Simulation summary

2H-BaMnO₃ in No. 194, spins ferromagnetic; GGA-PBEsol; E_form: -2.3 eV/atom
AuCuO in No. 67; GGA-PBE (remark: doubtful); E_form: -0.1 eV/atom
ZrMoN2 in P-3m1; r²SCAN; E_form: -1.0 eV/atom
HfWN2 in P-6m2; MACE-MPA-0 (machine-learned potential); E_form: -0.8 eV/atom